Q: What does r²SCAN give for Sc3Ni2Al (space group P4/mmm)?
A: The resistivity × MFP, worst axis is 12.5 ×10⁻¹⁶ Ω m².

Q: What does r²SCAN give for Rh3GeBi2 (space group No. 36)?
A: The resistivity × MFP, worst axis is 28.6 ×10⁻¹⁶ Ω m².